1. V2O3 (C2/m): LDA (remark: doubtful: it includes the strain energy of another functional's geometry) formation energy per atom -2.6 eV per atom; vs experiment: V2O3 (corundum, R-3c): formation enthalpy = -1229 kJ/mol
2. Sc3MnAl3Si2 (P-62m): PBEsol (remark: not the ground state) magnetization M 0.1 μ_B/atom
3. PbAl2TiO6 (C2/c): HSE06 calculated largest gap near EF 4.903 eV, calculated HOMO-LUMO energy gap ΔEHL 4.903 eV
4. Ti3AsSe3(0001) (P63/m), 8.8 Å slab: HSE06 electron work function 4.4 eV
5. SiTe (Cmc21), free-standing 2D crystal, thickness 1 layer: r2SCAN+D3(BJ) cleavage energy Ecl 0.3 J m-2
6. MoCu(110) (P4/mmm), 3.6 Å slab: r2SCAN ⟨dNN⟩ 2.435 Å, height difference between the highest and lowest nuclei in the film 1.633 Å, min. internuclear distance 2.427 Å
7. LaRhNiAl2 (P4/nmm), (100) surface, 6.4 Å film: HSE06 (remark: doubtful: it includes the strain energy of another functional's geometry) specific surface energy 1.5 J m-2
8. MgSc2Br6 (C2/m), free-standing 2D crystal, thickness 1 layer: N12 electron work function 3.6 eV
9. PdAu3Cu2In3 (P-62m), neutral interstitial B, 27-atom supercell: r2SCAN+SOC average DOS within approximately ±0.4 eV of the Fermi level 0.275 states/eV per atom
10. ordered Sr1.75Ca0.25Ni (P1): vdW-DF-cx calculated Eg 0.0 eV
11. WP4(001) (C2/c), 5.4 Å slab: r2SCAN ⟨dNN⟩ 2.237 Å, height difference between the highest and lowest nuclei in the film 3.768 Å, min. internuclear distance 2.201 Å
12. Cu5In(10-10) (P-62m), 7.9 Å slab: SG4 calculated Eg 0.0 eV
13. RhCu7 (Fm-3m), neutral Cu vacancy defect (next to 12 Cu), 32-atom supercell: TM (remark: doubtful: the k-mesh, or the interpolation on it, may be too coarse) average DOS within approximately ±0.4 eV of the Fermi level 0.518 states/eV per atom
14. Mg6Si2N (Fm-3m), (111) surface, 19.5 Å film: r2SCAN electron work function 4.0 eV
15. In2GaPSb2(11-20) (P3m1), 4.4 Å slab: WC ionisation energy 5.0 eV
16. RuPtRh4Co2Al8 (P2/m): PET-OMat-S (machine-learned potential) bulk modulus B0 185 GPa